First-principles data

Calculations on a sheet of InTe (two layers, turned 180°, Te over Te) with PBE+D3(BJ) yield an a-axis length of 4.291 Å, a mean nearest-neighbor separation of 2.815 Å, an out-of-plane distance between the outermost atoms of 15.23 Å and a vertical separation of the two layer centers of 9.634 Å.
Calculations on alpha-SnO in P4/nmm with PBE+D3(BJ) yield an a-axis length of 3.838 Å, a lattice parameter c of 4.748 Å, a theoretical density of 6.396 g/cm3, a mean nearest-neighbor separation of 2.243 Å and an average distance from Sn to its 4 nearest neighbors of 2.243 Å. In experiments on SnO (P4/nmm), a = 3.803, c = 4.838 Å (black, litharge type) and the density is 6.45 g/cm³ (given as specific gravity).
With PBE+D3(BJ), we obtain for a 2D slab of TaS$_{2}$ (two layers, parallel, S over a hollow) an a-axis length of 3.306 Å, a mean nearest-neighbor separation of 2.469 Å, an out-of-plane distance between the outermost atoms of 9.118 Å and a vertical separation of the two layer centers of 5.980 Å.
With r2SCAN meta-GGA, we obtain for ordered ZnSe$_{0.5}$S$_{0.5}$ in Cm an a-axis length of 14.48 Å, a length of lattice vector b of 3.904 Å, a lattice parameter c of 6.757 Å, a theoretical density of 4.753 g/cm3, a mean nearest-neighbor separation of 2.367 Å and a conventional-cell β of 117.8 degrees.
Calculations on PdCuSnBi in P3m1 with r2SCAN meta-GGA yield an a-axis length of 4.228 Å, a lattice parameter c of 5.371 Å, a theoretical density of 9.941 g/cm3, a mean nearest-neighbor separation of 2.689 Å and an average distance from Sn to its 6 nearest neighbors of 2.768 Å.
Calculations on Zr3CN in R-3 with DFT (PBEsol) yield an a-axis length of 5.656 Å, a lattice parameter c of 15.81 Å, a theoretical density of 6.820 g/cm3, a mean nearest-neighbor separation of 2.268 Å and an average distance from Zr to its 4 nearest neighbors of 2.291 Å.
Calculations on a 2D slab of Hf$_{2}$N$_{2}$IBr (two layers, parallel, I over Br) with PBE+D3(BJ) yield an a-axis length of 3.639 Å, a mean nearest-neighbor separation of 2.415 Å, an out-of-plane distance between the outermost atoms of 17.25 Å and a vertical separation of the two layer centers of 10.52 Å.
With PBE+D3(BJ), we obtain for a 2D slab of WSeTe (two layers, turned 180°, Se over Te) an a-axis length of 3.386 Å, a mean nearest-neighbor separation of 2.603 Å, an out-of-plane distance between the outermost atoms of 10.78 Å and a vertical separation of the two layer centers of 7.266 Å.
With PBE+D3(BJ), we obtain for a 2D slab of Bi$_{2}$MnTe$_{4}$ (two layers, parallel, Te over Bi) an a-axis length of 4.252 Å, a mean nearest-neighbor separation of 2.962 Å, an out-of-plane distance between the outermost atoms of 24.64 Å and a vertical separation of the two layer centers of 13.81 Å.
With PBE+D3(BJ), we obtain for a 2D slab of MoTe$_{2}$ (two layers, turned 180°, Te over Te) an a-axis length of 3.498 Å, a mean nearest-neighbor separation of 2.718 Å, an out-of-plane distance between the outermost atoms of 11.24 Å and a vertical separation of the two layer centers of 7.602 Å.
Calculations on a sheet of MoSe2 with rev-vdW-DF2 yield an a-axis length of 3.299 Å, a mean nearest-neighbor separation of 2.537 Å and an out-of-plane distance between the outermost atoms of 3.353 Å.
With r2SCAN+D3(BJ), we obtain for a 2D slab of ZnSnTe$_{2}$ an a-axis length of 4.269 Å, a mean nearest-neighbor separation of 2.706 Å and an out-of-plane distance between the outermost atoms of 5.060 Å.
Calculations on a 2D slab of Bi$_{3}$N$_{4}$ (two layers, turned 180°, N over Bi) with PBE+D3(BJ) yield an a-axis length of 3.546 Å, a mean nearest-neighbor separation of 2.319 Å, an out-of-plane distance between the outermost atoms of 18.00 Å and a vertical separation of the two layer centers of 9.811 Å.
With rev-vdW-DF2, we obtain for a 2D slab of PbSe (two layers, parallel, Pb over Se) an a-axis length of 4.032 Å, a mean nearest-neighbor separation of 2.814 Å, an out-of-plane distance between the outermost atoms of 6.902 Å and a vertical separation of the two layer centers of 5.322 Å.
With PBE+D3(BJ), we obtain for a 2D slab of VS$_{2}$ an a-axis length of 3.141 Å, a mean nearest-neighbor separation of 2.339 Å and an out-of-plane distance between the outermost atoms of 2.955 Å.
Calculations on a 2D slab of GeSb$_{2}$S$_{4}$ (two layers, turned 180°, S over S) with rev-vdW-DF2 yield an a-axis length of 3.845 Å, a mean nearest-neighbor separation of 2.656 Å, an out-of-plane distance between the outermost atoms of 23.63 Å and a vertical separation of the two layer centers of 13.59 Å.
With DFT (PBEsol), we obtain for ordered CuCl$_{0.5}$Br$_{0.5}$ in Pmc2$_{1}$ an a-axis length of 3.837 Å, a length of lattice vector b of 6.617 Å, a lattice parameter c of 6.349 Å, a theoretical density of 4.995 g/cm3, a mean nearest-neighbor separation of 2.316 Å and an average distance from Cu to its 4 nearest neighbors of 2.359 Å.
Calculations on Zn$_{3}$CdSe$_{2}$Te$_{2}$ in P3m1 with DFT-LDA yield an a-axis length of 4.140 Å, a lattice parameter c of 13.81 Å, a theoretical density of 5.846 g/cm3, a mean nearest-neighbor separation of 2.506 Å and an average distance from Se to its 4 nearest neighbors of 2.491 Å.
Calculations on a sheet of BiSbSeTe2 (two layers, turned 180°, Te over Bi) with PBE+D3(BJ) yield an a-axis length of 4.225 Å, a mean nearest-neighbor separation of 2.977 Å, an out-of-plane distance between the outermost atoms of 17.42 Å and a vertical separation of the two layer centers of 10.06 Å.
Calculations on VTaN$_{2}$ in Imm2 with DFT (PBEsol) yield an a-axis length of 2.852 Å, a length of lattice vector b of 5.513 Å, a lattice parameter c of 4.901 Å, a theoretical density of 11.20 g/cm3, a mean nearest-neighbor separation of 2.125 Å and an average distance from N to its 6 nearest neighbors of 2.142 Å.
Calculations on a 2D slab of ZrSSe (two layers, parallel, Se over Se) with PBE+D3(BJ) yield an a-axis length of 3.689 Å, a mean nearest-neighbor separation of 2.598 Å, an out-of-plane distance between the outermost atoms of 8.957 Å and a vertical separation of the two layer centers of 5.905 Å.
With r2SCAN+D3(BJ), we obtain for a 2D slab of IrO$_{2}$ (two layers, parallel, O over O) an a-axis length of 3.125 Å, a mean nearest-neighbor separation of 2.017 Å, an out-of-plane distance between the outermost atoms of 6.476 Å and a vertical separation of the two layer centers of 4.662 Å.
With PBE+D3(BJ), we obtain for a 2D slab of ordered InSe$_{0.5}$S$_{0.5}$ (two layers, parallel, S over Se) an a-axis length of 3.939 Å, a mean nearest-neighbor separation of 2.595 Å, an out-of-plane distance between the outermost atoms of 14.23 Å and a vertical separation of the two layer centers of 8.940 Å.
With PBE+D3(BJ), we obtain for a 2D slab of HfSe$_{2}$ (two layers, parallel, Se over a deeper Se) an a-axis length of 3.721 Å, a mean nearest-neighbor separation of 2.669 Å, an out-of-plane distance between the outermost atoms of 9.274 Å and a vertical separation of the two layer centers of 6.105 Å.
With r2SCAN+D3(BJ), we obtain for a 2D slab of SnSSe (two layers, turned 180°, Se over Se) an a-axis length of 3.741 Å, a mean nearest-neighbor separation of 2.627 Å, an out-of-plane distance between the outermost atoms of 9.133 Å and a vertical separation of the two layer centers of 6.094 Å.
With PBE+D3(BJ), we obtain for a sheet of InAlO3 (two layers, turned 180°, O over Al) an a-axis length of 3.126 Å, a mean nearest-neighbor separation of 1.981 Å, an out-of-plane distance between the outermost atoms of 12.12 Å and a vertical separation of the two layer centers of 7.299 Å.
Calculations on Au$_{3}$Sc in P6$_{3}$/mmc with r2SCAN meta-GGA yield an a-axis length of 5.939 Å, a lattice parameter c of 4.751 Å, a theoretical density of 14.55 g/cm3, a mean nearest-neighbor separation of 2.929 Å and an average distance from Sc to its 12 nearest neighbors of 2.949 Å.
Calculations on ZnPdTi$_{2}$ in P4/mmm with DFT (PBEsol) yield an a-axis length of 3.189 Å, a lattice parameter c of 5.941 Å, a theoretical density of 7.354 g/cm3, a mean nearest-neighbor separation of 2.695 Å and an average distance from Ti to its 14 nearest neighbors of 2.878 Å.
With PBE+D3(BJ), we obtain for a 2D slab of PtSSe (two layers, turned 180°, Se over Se) an a-axis length of 3.628 Å, a mean nearest-neighbor separation of 2.443 Å, an out-of-plane distance between the outermost atoms of 7.762 Å and a vertical separation of the two layer centers of 5.201 Å.
Calculations on NiCoFe in I4mm with DFT (PBEsol) yield an a-axis length of 2.451 Å, a lattice parameter c of 10.63 Å, a theoretical density of 9.019 g/cm3, a mean nearest-neighbor separation of 2.449 Å and an average distance from Ni to its 12 nearest neighbors of 2.464 Å.
Calculations on LiSbS$_{3}$ in R3c with DFT (PBEsol) yield an a-axis length of 6.344 Å, a lattice parameter c of 17.01 Å, a theoretical density of 3.778 g/cm3, a mean nearest-neighbor separation of 2.479 Å and an average distance from Sb to its 6 nearest neighbors of 2.552 Å.
Calculations on PtRuNi2Si4 in Pm, monoclinic with DFT (PBE) yield an a-axis length of 5.453 Å, a length of lattice vector b of 3.190 Å, a lattice parameter c of 6.179 Å, a theoretical density of 8.124 g/cm3, a mean nearest-neighbor separation of 2.361 Å and a conventional-cell β of 90.45 degrees.